Simulation summary

compound	space group	theory	result
La₃Rh₇Sn₂	R3̄m, No. 166	DFT (r2SCAN)	calculated energy gap 0.00 eV
Na2CaSbH	P4/mmm	DFT (r2SCAN)	r2SCAN gap without SOC 0.92 eV